Simulation summary

Task: estimate the LDA on PBEsol geometries result for amorphous PdSi (melt-quenched) (remark: a learned potential made the glass).
Answer: density of states at the Fermi level 0.34 states/(eV atom) and energy above the Pnma crystal 0.198 eV/atom

Q: What does PBEsol give for randomly located tantalum vacancy defects (V_Ta) in tantalum disilicide (TaSi2) [P6_222] (5.8 defects per 100 lattice sites, i.e. 17% of the Ta sublattice)?
A: The density of states at the Fermi level is 0.29 states/(eV atom).

Q: What does LDA on PBEsol geometries give for randomly placed interstitial C atoms in RhAl [Pm-3m] (2.8 per 100 lattice sites) (remark: a cell changed shape, which a film might not allow)?
A: The density of states at the Fermi level is 0.37 states/(eV atom).

Q: What does LDA on PBEsol geometries give for lithium atoms randomly occupying aluminum lattice sites in Al3Li [Pm-3m] (5.8 defects per 100 lattice sites, i.e. 8% of the Al sublattice)?
A: The density of states at the Fermi level is 0.34 states/(eV atom).

Task: estimate the PBEsol + non-self-consistent spin-orbit coupling on rescaled r2SCAN geometries result for a free-standing 1.17 nm diameter [100] nanowire of RuAl [Pm-3m] (24 atoms per repeat, as Al12Ru12) (remark: functionals differ widely on its moments).
Answer: density of states at the Fermi level 1.11 states/(eV atom)

Task: estimate the PBEsol on rescaled r2SCAN geometries result for a suspended (110)-oriented film, 0.76 nm in thickness, of copper (Cu) [Fm-3m] (6 atomic planes, ordered array of 5.5 O adatoms per nm² on the upper surface).
Answer: density of states at the Fermi energy per conductor atom 0.455 states/(eV atom)

Q: What does PBEsol give for iridium atoms randomly occupying silicon lattice sites in iridium monosilicide (IrSi) [Pnma] (12.0 defects per 100 lattice sites, i.e. 24% of the Si sublattice) (remark: many defects may have changed form on relaxing; a cell changed shape, which a film might not allow)?
A: The density of states at the Fermi level is 0.56 states/(eV atom).

Task: estimate the PBEsol result for chlorine atoms randomly occupying nitrogen lattice sites in tantalum mononitride (TaN) [Fm-3m] (5.8 defects per 100 lattice sites, i.e. 12% of the N sublattice) (remark: the perfect host distorts too; the lattice partly rebuilt itself on relaxing; a cell changed shape, which a film might not allow).
Answer: density of states at the Fermi level 0.31 states/(eV atom)

Q: What does PBEsol give for randomly located silicon vacancy defects (V_Si) in lutetium monosilicide (LuSi) [Cmcm] (6.2 defects per 100 lattice sites, i.e. 12% of the Si sublattice)?
A: The density of states at the Fermi level is 0.59 states/(eV atom).

Q: What does PBEsol give for randomly distributed O interstitials in Ru2Al3 [I4/mmm] (concentration of 6.0 per 100 host sites) (remark: a cell changed shape, which a film might not allow)?
A: The density of states at the Fermi level is 0.29 states/(eV atom).

Q: What does r2SCAN give for a free-standing 1.88 nm thick (110) film of CoSi2 [Fm-3m] (10 atomic layers)?
A: The density of states at the Fermi level is 0.348 states/(eV atom).

Q: What does r2SCAN give for a suspended (010)-oriented film, 1.17 nm in thickness, of nickel monosilicide (NiSi) [Pnma] (7 atomic planes, ordered array of 3.5 F adatoms per nm² on the upper surface)?
A: The density of states at the Fermi energy per conductor atom is 0.305 states/(eV atom).

Q: What does PBEsol give for randomly distributed B interstitials in molybdenum (Mo) [Im-3m] (concentration of 6.0 per 100 host sites)?
A: The density of states at the Fermi level is 0.67 states/(eV atom).

Q: What does PBEsol on rescaled r2SCAN geometries give for an unsupported nanowire of diameter 0.81 nm with its axis along [010], made of titanium disilicide (TiSi2) [Fddd] (a shortest and c longest, Ti10Si20 per period, 30 atoms in total) (remark: partly reconstructed from the ideal cut; functionals differ widely on its moments)?
A: The density of states at the Fermi level is 0.542 states/(eV atom).

Q: What does LDA on PBEsol geometries give for hydrogen atoms randomly occupying carbon lattice sites in tantalum monocarbide (TaC) [Fm-3m] (5.8 defects per 100 lattice sites, i.e. 12% of the C sublattice)?
A: The density of states at the Fermi level is 0.29 states/(eV atom).

Q: What does PBEsol on rescaled r2SCAN geometries give for a suspended (10-10)-oriented film, 1.68 nm in thickness, of molybdenum monophosphide (MoP) [P-6m2] (12 atomic layers thick, inequivalent surfaces, P termination on top)?
A: The density of states at the Fermi level is 0.515 states/(eV atom).

Q: What does r2SCAN on PBEsol geometries give for oxygen atoms randomly occupying nitrogen lattice sites in hafnium mononitride (HfN) [Fm-3m] (12.0 defects per 100 lattice sites, i.e. 24% of the N sublattice)?
A: The density of states at the Fermi level is 0.29 states/(eV atom).

Task: estimate the PBEsol on rescaled r2SCAN geometries result for a suspended (100)-oriented film, 1.2 nm in thickness, of aluminium (Al) [Fm-3m] (6 monolayers).
Answer: density of states at the Fermi level 0.415 states/(eV atom)

Task: estimate the r2SCAN on rescaled PBEsol geometries result for an unsupported nanowire of diameter 0.46 nm with its axis along [110], made of platinum (Pt) [Fm-3m] (3 atoms in one repeat length) (remark: functionals differ widely on its moments; its moments gain little, and may vanish with more k-points; another spin state competes).
Answer: density of states at the Fermi level 1.42 states/(eV atom)

Q: What does r2SCAN give for a suspended (111)-oriented film, 1.19 nm in thickness, of zirconium mononitride (ZrN) [Fm-3m] (atomic layers: 9, termination: Zr on both faces) (remark: magnetic here, unlike the bulk, perhaps spuriously)?
A: The density of states at the Fermi level is 0.433 states/(eV atom).

Task: estimate the r2SCAN on PBEsol geometries result for randomly placed Al vacancies in Al3Ti [I4/mmm] (D022 structure, 12.0 per 100 lattice sites, or 16% of the Al sites) (remark: the lattice partly rebuilt itself on relaxing; a cell changed shape, which a film might not allow; not fully relaxed).
Answer: density of states at the Fermi level 0.60 states/(eV atom)

Q: What does PBEsol + non-self-consistent spin-orbit coupling on rescaled r2SCAN geometries give for a suspended (11-20)-oriented film, 0.41 nm in thickness, of osmium (Os) [P6_3/mmc] (3 monolayers) (remark: functionals differ widely on its moments)?
A: The density of states at the Fermi level is 1.37 states/(eV atom).

Q: What does PBEsol on rescaled r2SCAN geometries give for a suspended (110)-oriented film, 3.04 nm in thickness, of tantalum metal (Ta) [Im-3m] (13 monolayers) (remark: a lower magnetic state may have been missed)?
A: The density of states at the Fermi level is 1.22 states/(eV atom).

Q: What does r2SCAN on PBEsol geometries give for oxygen atoms randomly occupying carbon lattice sites in titanium monocarbide (TiC) [Fm-3m] (12.0 defects per 100 lattice sites, i.e. 24% of the C sublattice)?
A: The density of states at the Fermi level is 0.31 states/(eV atom).